Calculated properties

Crystal & Symmetry & Functional & Remark & Formation energy [eV atom⁻¹] \\
\hline
RbKNaTiOF$_5$ & Imm2 & SevenNet-l3i5+D3(BJ) (machine-learned potential) & - & -3.14 \\
CaMgPO4F & C2/c & DFT (PBEsol) & - & -3.03 \\
beta-CdAg$_2$I$_4$ & I$\bar{4}$2m & DFT-LDA & doubtful: it includes the strain energy of another functional's geometry & -0.57 \\
Sr2InO3H & I4mm & DFT-LDA & doubtful: it includes the strain energy of another functional's geometry & -2.15 \\
Si$_6$C$_4$SnGe & Cm & HSE06 hybrid DFT & - & 0.52 \\
AlNb4 & I4/m & PET-MAD-S 1.6 (machine-learned potential) & - & -0.12 \\
TiMo5Sb2 & P-4m2 & MACE-MPA-0 (machine-learned potential) & - & 0.00 \\
Li$_2$CdSnTe$_2$Se$_2$ & Fmm2 & AM05 & doubtful: it includes the strain energy of another functional's geometry & -0.62 \\
GaAl$_4$As$_3$Bi$_2$ & R3m & HSE06 hybrid DFT & doubtful: it includes the strain energy of another functional's geometry & -0.31 \\
CdZnHg2SeTe3 & Cm & N12 & - & -0.28 \\
YScGe$_2$O$_7$ & C2 & SCAN & doubtful: it includes the strain energy of another functional's geometry & -2.87 \\
Al4BP5 & R3m & r2SCAN meta-GGA & - & -0.52 \\